rev-vdW-DF2 gives the reaction Ru(dmbd)* → Ru(CH3C(CH)C(CH2)CH3)* + H* on Ru/Si-terminated CsCl-type RuSi(110) precovered with 14.4 Si per nm² (0.97 nm² cell, dmbd: 2,3-dimethylbutadiene) (remark: this method missed its lab check on clean surfaces' barriers; the surface itself rearranges; an adsorbed state may be short-lived; the barrier may be too high, as the path starts above the reactants' lowest state; the layer rearranges into a higher form than its reference, and a lower one may exist; the barrier may be too low, as DFT didn't follow the whole path) a reverse activation barrier from the separately adsorbed products of 1.42 eV.